monoclinic BiSbTe3 (No. 10), interstitial molybdenum (Mo_i), chemically ordered alloy by r2SCAN+rVV10 -> nearest-neighbour Mo–Te distance, charge state +3 2.80 Å, nearest-neighbour Mo–Sb distance, charge state +1 2.69 Å, nearest-neighbour Mo–Sb distance, charge state 0 2.62 Å